diffusion of the pair of substitutional Ge and a vacancy on Si sites along the (114)[1-10] symmetric tilt grain boundary in C11b WSi2 was studied in DFT-r2SCAN (remark: not checked against measurements; may be too low, as the bulk's cell is small), where its defect segregation energy with respect to bulk WSi2 (negative = bound) equals -2.50 eV.
Within DFT-PBEsol, diffusion of the pair of substitutional S and a vacancy on Si sites along the coincidence interface of tetragonal WSi2(110) with Ta-terminated WC-type TaN(0001) (matched at 4:9 surface cells, rotated by 0.2°, TaN strained by 3.1% and 2.3%) (remark: the same calculation in r2SCAN missed its lab check; an idealized interface) is found to have a defect segregation energy with respect to bulk WSi2 (negative = bound) of -1.89 eV.